Calculated properties

* Ca2LaInN in P4/mmm: PET-MAD-S 1.6 (machine-learned potential) volume 25 Å³/atom
* Zr-Pd-Bi compound Zr<sub>3</sub>Pd<sub>4</sub>Bi<sub>4</sub> in I-42m: HSE06 volume 24 Å³/atom
* CuIn4AlTe8 in P-42m: PBEsol volume 33 Å³/atom
* hafnium tungstate in P-3m1, (0001) plane strained biaxially by -0.8%: r2SCAN+D3(BJ) lowest optical phonon at the zone centre (negative if imaginary) 18.44 cm⁻¹